TiO2 (P3221, #154), (0001) plane strained biaxially by +1.6%
functional: PET-OMAD-S (machine-learned potential)
lowest ω_opt(Γ) (< 0 if imaginary): 69.31 cm-1

WTcO6 (P4/mmm, #123)
functional: PET-OMat-S (machine-learned potential)
lowest ω_opt(Γ) (< 0 if imaginary): -97.03 cm-1

CaZn2P2 (P-3m1), +1.5% biaxial strain in the (10-10) plane
functional: MACE-MPA-0+D3(BJ) (machine-learned potential)
lowest ω_opt(Γ) (< 0 if imaginary): 92.00 cm-1

Li3SbO4 (Pmn21, #31)
functional: RPBE
lowest ω_opt(Γ) (< 0 if imaginary): 92.31 cm-1

InGaAs2 (P3m1, #156)
functional: r²SCAN
lowest ω_opt(Γ) (< 0 if imaginary): 48.95 cm-1

Nb2CoInS2 (Pm, #6)
functional: PET-OMat-S (machine-learned potential)
lowest ω_opt(Γ) (< 0 if imaginary): 88.62 cm-1

ZrCl4 (P2/c, #13), (010) plane strained biaxially by +1.5%
functional: PBE+D3(BJ)
lowest ω_opt(Γ) (< 0 if imaginary): 38.94 cm-1
mean electronic dielectric constant ε_∞: 3.310
directionally averaged long-wavelength refractive index: 1.819

PtInAl (F-43m, #216), (001) plane strained biaxially by +1.2%
functional: PET-OMat-S (machine-learned potential)
lowest ω_opt(Γ) (< 0 if imaginary): 149.8 cm-1